With PBE, we obtain for FeNbO4 in F222, No. 22 a maximum local spin moment of 3.557 Bohr magnetons. With PBE, we obtain for a neutral Cl-on-Br antisite in K3Cl2Br in P-3m1 (36-atom cell) a calculated widest band gap in the vicinity of the Fermi level of 4.471 eV and a calculated occupied-unoccupied gap of 4.471 eV. Calculations on the (010) facet of löllingite (FeAs2) (film thickness 11.7 Å) with PET-OMat-S+D3(BJ) (machine-learned potential) yield an E_surf of 1.75 J/m2. Calculations on the point defect Pb_Ga in GaAlNP in P3m1, No. 156 (1 out of 9) with PBE (remark: doubtful: it includes the strain energy of another functional's geometry) yield an energy of substitution of 3.25 eV. With PBE, we obtain for the point defect In_Cd (site 4 of 5) in Cd5HgS2Se4 in P3m1, No. 156 (20% In-doped) a cell length a of 4.373 Å, a c lattice constant of 21.43 Å, a ⟨d⟩ from the doped site to its 4 NNs of 2.723 Å and a ΔV_atom/V_atom of 2.974 %. Calculations on Sn substituting for Ga in InGaAl2N4 in Pm (1 in 4) with PBE yield a cell length a of 5.308 Å, a cell parameter along the b axis of 3.269 Å, a c lattice constant of 5.747 Å, a ⟨d⟩ from the doped site to its 4 NNs of 2.133 Å and a ΔV_atom/V_atom of 2.613 %. Calculations on Mn3Pd3Si2Ge in P-6 with LDA (remark: doubtful: the cell and its end members may not have kept one structure) yield an enthalpy of mixing ΔH_mix from the P-62m end members MnPdGe and MnPdSi of -6.429 meV per atom. Calculations on the (11-20) facet of NbAl in P-6m2, No. 187 (film thickness 5.9 Å) with PBE yield a vacuum work function of 3.94 eV.